{"compound": "orthorhombic Cu2LiO3", "space_group": "Pmmn, no. 59", "method": "DFT-r2SCAN", "states at the Fermi level [per eV per atom]": 0.29}